{"formula": "Ti2RuMoC4", "sg": "#10", "xc": "r2SCAN meta-GGA", "E_form [eV per atom]": -0.36}
{"formula": "MgCdSe2", "sg": "#115", "xc": "DFT (PBEsol)", "remark": "without LO-TO splitting", "ω_max(Γ) [1/cm]": 308}
{"formula": "Mg3CaO4", "sg": "#47", "xc": "r2SCAN meta-GGA", "E_form [eV per atom]": -2.98}
{"formula": "InScMo2O8", "sg": "P-3m1", "xc": "DSH", "computed VBM–CBM gap [eV]": 4.92}
{"formula": "MgZrN2", "sg": "#166", "xc": "B1WC", "computed VBM–CBM gap [eV]": 2.15}
{"formula": "Cs3Rb5Te4", "sg": "#6", "xc": "DFT-LDA", "electron effective mass [mₑ]": 0.23}
{"formula": "Y4PdZn", "sg": "#123", "xc": "HSE06 hybrid DFT", "computed VBM–CBM gap [eV]": 0.00}
{"formula": "LaAuPdGe2", "sg": "I-4m2", "xc": "r²SCAN+D3(BJ)-ATM", "density of states within about 0.2 eV of the Fermi energy [states/eV per atom]": 0.356}
{"formula": "Ag3VTe4", "sg": "#215", "xc": "rev-vdW-DF2", "remark": "without LO-TO splitting", "ω_max(Γ) [1/cm]": 240}
{"formula": "In3GaAlAs5", "sg": "#160", "xc": "r2SCAN meta-GGA", "E_form [eV per atom]": -0.42}
{"formula": "TaRu5Si4", "sg": "#123", "case": "+0.75% biaxial strain in the (110) plane", "xc": "SevenNet-0 (machine-learned potential)", "minimum optical phonon frequency ω_min at the Γ point (imaginary modes negative) [1/cm]": 44.98}
{"formula": "Sr2CoAuO", "sg": "#123", "xc": "DFT (PBEsol)", "minimum optical phonon frequency ω_min at the Γ point (imaginary modes negative) [1/cm]": 46.39}